ordered Sn0.5Ge0.5O in Pc by revTPSS (remark: doubtful: it includes the strain energy of another functional's geometry) -> energy of mixing from GeO and SnO in the Pca21 structure -8.028 meV/atom